Calculated properties

Calculations on hexagonal Ca2RhAl3 in P63/mmc with PET-OMat-S (machine-learned potential) yield a lowest optical phonon at the zone centre (negative if imaginary) of 101.3 cm⁻¹. Calculations on rhombohedral Ag2TcI6 in R-3 with rVV10 yield a lowest optical phonon at the zone centre (negative if imaginary) of 29.94 cm⁻¹. With SevenNet-0 (machine-learned potential), we obtain for tetragonal IrPdZnSn in I-4m2 a lowest optical phonon at the zone centre (negative if imaginary) of 57.61 cm⁻¹. With GGA-PBEsol, we obtain for Ta7Ni6 in R-3m a lowest optical phonon at the zone centre (negative if imaginary) of 71.99 cm⁻¹.